{"formula": "LiNbO3-type MgTiO3", "sg": "R3c", "case": "Ir substituting for Ti, 7.14% Ir", "xc": "r2SCAN", "calculated gap between filled and empty levels [eV]": 0.520}
{"formula": "CrMnF5", "sg": "C2/c", "case": "Cd substituting for Cr, Cd doping level: 25%", "xc": "r2SCAN", "calculated gap between filled and empty levels [eV]": 0.000}
{"formula": "LaPO4", "sg": "P21/c", "case": "N substituting for O (site 2 of 4), 1 in 16", "xc": "HISS", "calculated gap between filled and empty levels [eV]": 3.826, "net spin moment of the cell [μB]": 1, "largest spin moment on one atom [μB]": 0.576}
{"formula": "MnBi2GeS6", "sg": "R3", "xc": "r2SCAN", "remark": "not the ground state; doubtful: the moment doesn't fit the electron count, so bands are partly filled on this k-mesh", "calculated gap between filled and empty levels [eV]": 0.000}
{"formula": "AgNCO", "sg": "P21/m", "case": "Ta substituting for Ag, 1 in 8", "xc": "HISS", "calculated gap between filled and empty levels [eV]": 1.483, "net spin moment of the cell [μB]": 2, "largest spin moment on one atom [μB]": 0.797}
{"formula": "Al4P2AsSb", "sg": "I-4", "case": "Si substituting for P (site 1 of 2), substituted fraction x = 1/8", "xc": "r2SCAN", "calculated gap between filled and empty levels [eV]": 0.000}
{"formula": "Al2Ga4N3P3", "sg": "R3", "xc": "TASK", "calculated gap between filled and empty levels [eV]": 0.115}
{"formula": "Zn2V3N", "sg": "P4_132", "case": "neutral Zn vacancy, 24-site supercell", "xc": "PBEsol+U", "calculated gap between filled and empty levels [eV]": 0.000}
{"formula": "Zr2S3Te", "sg": "C2/m", "case": "Sb substituting for S (site 2 of 3), substituted fraction x = 1/18", "xc": "HSE06+D3(BJ)", "calculated gap between filled and empty levels [eV]": 0.000}
{"formula": "ScGeTaO6", "sg": "P42nm", "case": "Pb substituting for Sc, 1 in 4", "xc": "HSE06", "calculated gap between filled and empty levels [eV]": 0.000}
{"formula": "Rh3ScC", "sg": "Pm-3m", "case": "neutral B interstitial, 35-site supercell", "xc": "HSE06", "calculated gap between filled and empty levels [eV]": 0.000}
{"formula": "CdHg2Te3", "sg": "Pmm2", "case": "I substituting for Te (site 2 of 4), 1 in 12", "xc": "PBEsol", "calculated gap between filled and empty levels [eV]": 0.000}
{"formula": "AlGaSb2", "sg": "Pca2_1", "xc": "HSE06", "calculated gap between filled and empty levels [eV]": 0.156}
{"formula": "Pb2SSe", "sg": "P4/mmm", "case": "neutral Se vacancy, 32-site supercell", "xc": "r2SCAN", "calculated gap between filled and empty levels [eV]": 0.000}
{"formula": "CrCuBaTe3", "sg": "P2_1/m", "case": "neutral Ba vacancy, 24-site supercell", "xc": "BEEF-vdW", "remark": "doubtful: the moment doesn't fit the electron count, so bands are partly filled on this k-mesh", "calculated gap between filled and empty levels [eV]": 0.000}
{"formula": "ZrCa6Se8", "sg": "Fm-3m", "case": "neutral interstitial Ca, 30-site supercell", "xc": "HSE06", "calculated gap between filled and empty levels [eV]": 0.000}